According to r2SCAN+rVV10, Cs2CdGeTe4 (space group Fddd) has a formation energy per atom of -0.8 eV per atom.
At the DFT-r2SCAN level, Co3Mn3Ge2Te4 (space group P-6m2) shows a formation energy per atom of -0.2 eV per atom.
At the DFT-r2SCAN level, Na2BiSbSe4 (space group P2_1/c) shows a formation energy per atom of -0.8 eV per atom.
At the DFT-r2SCAN level, Cu3Ta2O8 (space group P-1) shows a formation energy per atom of -2.0 eV per atom.
According to HSE06+D3, Rb2Na2Sn2Sb2BrCl (space group R3m) has a formation energy per atom of -1.0 eV per atom.
According to DFT-r2SCAN, CdScInO4 (space group Pnma) has a formation energy per atom of -2.3 eV per atom.
According to r2SCAN+U, AlTi(BO3)2 (space group R-3) has a formation energy per atom of -3.0 eV per atom.
According to r2SCAN+U, NaVO3 (space group Pm) has a formation energy per atom of -2.3 eV per atom. In experiments on NaVO3 (monoclinic, C2/c), the formation enthalpy is -1145 kJ/mol (298 K).
According to r2SCAN+rVV10, Nb4NiP (space group P4/mcc) has a formation energy per atom of -0.5 eV per atom.
At the DFT-r2SCAN level, NbW2 (space group I4/mmm) shows a formation energy per atom of -0.1 eV per atom.
At the DFT-r2SCAN level, BaAg2O2 (space group I4_1/amd) shows a formation energy per atom of -1.3 eV per atom.
According to DFT-r2SCAN, Sc4CO3 (space group R-3m) has a formation energy per atom of -2.6 eV per atom.
At the DFT-PBEsol level, Li5Ge3Sb (space group Amm2) shows a formation energy per atom of -0.2 eV per atom.
According to r2SCAN+rVV10, PbSn2PoTe2 (space group I4/mmm) has a formation energy per atom of -0.3 eV per atom.
At the DFT-r2SCAN level, CsNbO3 (space group P-42_1c) shows a formation energy per atom of -2.6 eV per atom.
According to r2SCAN+rVV10, Ba2HgGe (space group Fm-3m) has a formation energy per atom of -0.7 eV per atom.
According to DFT-r2SCAN, Ti6Sn7O26 (space group P21) has a formation energy per atom of -2.5 eV per atom.
At the DFT-r2SCAN level, CoBe4Al (space group F-43m) shows a formation energy per atom of -0.3 eV per atom.
At the DFT-r2SCAN level, Be4TeO7 (space group F-43m) shows a formation energy per atom of -2.4 eV per atom.
At the r2SCAN+rVV10 level, In3GaS4 (space group R3m) shows a formation energy per atom of -0.7 eV per atom.
At the r2SCAN+rVV10 level, MgSi2P2Cl2 (space group R-3m) shows a formation energy per atom of -1.0 eV per atom.
According to r2SCAN+rVV10, Sr9O7 (space group P-3m1) has a formation energy per atom of -2.6 eV per atom.
According to r2SCAN+rVV10, Ba4Bi3HgO12 (space group R-3c) has a formation energy per atom of -2.0 eV per atom.
At the DFT-r2SCAN level, LiCa4InAs4 (space group P2_1) shows a formation energy per atom of -1.2 eV per atom.
According to DFT-r2SCAN, LaSiO (space group P-3m1) has a formation energy per atom of -2.1 eV per atom.
At the DFT-PBEsol level, YNb5C6 (space group C2/m) shows a formation energy per atom of -0.6 eV per atom.
At the DFT-PBEsol level, L10 ZrHg shows a formation energy per atom of -0.3 eV per atom.
At the DFT-r2SCAN level, Ba2TaO4 (space group P4/mmm) shows a formation energy per atom of -3.0 eV per atom.
According to DFT-r2SCAN, Ac2O3 (space group Cmcm) has a formation energy per atom of -3.6 eV per atom.
According to DFT-r2SCAN, Zn3BeSe4 (space group P-4m2) has a formation energy per atom of -0.9 eV per atom.
At the r2SCAN+rVV10 level, BaMgBi2 (space group I4/mmm) shows a formation energy per atom of -0.8 eV per atom.
At the DFT-r2SCAN level, Hf3Ta2C5 (space group Immm) shows a formation energy per atom of -1.0 eV per atom.